Simulation summary

hexagonal FePd intermetallic [#187] by DFT-PBEsol → longitudinal sound velocity v_l (polycrystalline) 5.360 km s⁻¹, transverse elastic wave velocity in the polycrystal 2.693 km s⁻¹, elastic Debye temperature θ_D 380.4 K
antiperovskite Sc3InC [Pm-3m] by DFT-PBE → longitudinal sound velocity v_l (polycrystalline) 6.717 km s⁻¹, transverse elastic wave velocity in the polycrystal 4.224 km s⁻¹, elastic Debye temperature θ_D 519.5 K